Simulation summary

With DFT (PBEsol), we obtain for SrAl2H2 [P-3m1, trigonal] a DOS within ~0.2 eV of EF of 0.057 states/eV per atom, an unscreened plasma energy averaged over polarisation directions of 1.713 eV, an in-plane Drude plasma frequency of 1.756 eV, an orientationally averaged ρλ figure of merit of 96.66 10⁻¹⁶ Ω m² and a ρλ perpendicular to the c-axis of 94.60 10⁻¹⁶ Ω m².

Calculations on WN [Pnma] with TPSS yield a DOS within ~0.2 eV of EF of 0.414 states/eV per atom and an energy difference ΔE with respect to the Cm phase of 106.0 meV/atom.